Calculated properties

formula & symmetry & functional & remark & energy difference ΔE with respect to the P6/mmm arrangement having 67% dissimilar-atom pairs [meV/atom] \\
\hline
Lu₂MgB₆ & P6₃/mmc, no. 194 & HSE & doubtful: it includes the strain energy of another functional's geometry & 22.67 \\